First-principles data

We ran r2SCAN+D3(BJ)-ATM on KClF2 [R-3m] (remark: doubtful) and found that its harmonic average of the effective mass of holes over crystal directions is 3.271 m_0. When a (10-10)-oriented surface of Ti6MnP2 (titanium manganese phosphide) [P-62m] (17.6 Å thin film) is calculated with PET-OMat-S (machine-learned potential), the surface energy σ is 1.7 J/m². We ran r2SCAN on a (110)-oriented surface of TaNbVW intermetallic [F-43m] (6.7 Å thin film) and found that its ⟨dNN⟩ is 2.718 Å, its extent of the slab's atomic coordinates along the surface normal is 4.482 Å and its shortest interatomic contact is 2.689 Å. We ran r2SCAN on sodium at the tin position in D019 Ti3Sn [P6_3/mmc] (1 of 6 replaced) and found that its lattice parameter a is 5.912 Å, its length of lattice vector c is 4.750 Å, its average of the 12 shortest interatomic distances from the doping site is 2.990 Å and its ΔV/V (per-atom volumes) is 0.790 %. We ran HSE06 on TiWMo2Co12 intermetallic [P-6m2] and found that its average DOS within approximately ±0.4 eV of the Fermi level is 0.455 states/eV per atom. We ran HSE06 on lead at the bismuth position in ZrPd6Bi intermetallic [P4/mmm] (1 of 4 replaced) and found that its substitution energy is -0.4 eV. When the (11-20) surface of Hf6AlN [R-3] (4.1 Å film) is calculated with mBEEF, the work function φ is 3.6 eV. When Cu3Pt2Ag4 [Fmm2] is calculated with EAM (force field), the cell volume per atom is 15 A^3/atom. We ran HSE06 on Re substituting for W (site 1 of 2) in TaW4Si10 [I4/mmm] (25% Re) and found that its average DOS within approximately ±0.4 eV of the Fermi level is 0.165 states/eV per atom. When germanium at the boron position (site 3 of 5) in GaB5P6 [P1] (1 of 10 replaced) is calculated with HSE06, the theoretical largest gap near EF is 0.305 eV and the theoretical electronic gap between occupied and empty levels is 0.000 eV. We ran PBEsol on MgCu2Zn6 intermetallic [C2/m] and found that its average DOS within approximately ±0.4 eV of the Fermi level is 0.274 states/eV per atom. We ran SOGGA on a (001)-oriented surface of NaMoF6 (sodium molybdenum fluoride) [Fm-3m] (12.6 Å thin film) and found that its work function φ is 5.3 eV. We ran PBEsol on Pt substituting for Ni in Fe2NiGa [P4/mmm] (25% Pt) and found that its average DOS within approximately ±0.4 eV of the Fermi level is 0.756 states/eV per atom, its spin polarization around the Fermi energy is -47.77 %, its total magnetization of the cell is 19.73 Bohr magnetons and its maximum atom-resolved spin moment is 2.414 Bohr magnetons. When Sc4SbP2S [Cmmm] is calculated with LAK, the average DOS within approximately ±0.4 eV of the Fermi level is 0.266 states/eV per atom. When a neutral Hg-on-Mg antisite (site 2 of 2) in Mg2Cd4HgSe7 [R3m] (42-atom cell, from the pure elements) is calculated with HSE06 (remark: doubtful: it includes the strain energy of another functional's geometry), the energy of formation is 2.2 eV. When a neutral barium vacancy in Ba2AgO6I [R-3] (40 atoms per supercell, pure elements as reference) is calculated with PBEsol+D3(BJ) (remark: doubtful: it includes the strain energy of another functional's geometry), the energy of formation is 9.1 eV. We ran vdW-DF2 on HfTi2C2N [P3m1] and found that its average DOS within approximately ±0.4 eV of the Fermi level is 0.236 states/eV per atom. When aluminum at the molybdenum position in tetragonal SrMoO4 (1 of 4 replaced) is calculated with revTPSS (remark: doubtful: it includes the strain energy of another functional's geometry), the substitution energy is 4.7 eV. When Na substituting for Lu (site 2 of 2) in Lu2SiO5 [P21/c] (1 in 8) is calculated with PBEsol (remark: doubtful: the cell isn't fully relaxed), the total magnetization of the cell is 2 Bohr magnetons and the maximum atom-resolved spin moment is 0.317 Bohr magnetons. When TaW3 [Immm] is calculated with PBEsol (remark: without LO-TO splitting), the highest optical phonon frequency at Γ is 217 cm^-1. When a (100)-oriented surface of Ta2Mo intermetallic [C2/m] (12.0 Å thin film) is calculated with PBEsol, the work function φ is 4.0 eV. We ran rev-vdW-DF2 on a nanosheet of Sn2S2SeTe [Pm] (thickness 1 layer) and found that its enthalpy of formation is -0.2 eV atom⁻¹. We ran PBEsol on a neutral germanium vacancy in HfGeSiN4 [I2_12_12_1] (28-site supercell) (remark: doubtful: the cell, or its vacuum, may be too small for this result) and found that its total magnetization of the cell is 1.99 Bohr magnetons and its maximum atom-resolved spin moment is 0.362 Bohr magnetons. We ran r2SCAN on a (110) film of HfPtNiIn (about 9 Å thick, with Ga for the outermost In) and found that its work function φ is 4.2 eV.